4H-SiC in P6_3mc, Mg-on-Si substitution (MgSi), 4H phase, 0 charge state, spin-1 state, on the Si k site, near-Cs symmetry; r2SCAN on HSE06 geometries (remark: such values missed their lab check; not corrected for spin contamination); spin-spin contribution to the zero-field splitting D: 1575 MHz; spin-spin ZFS parameter abs(E_SS): 198 MHz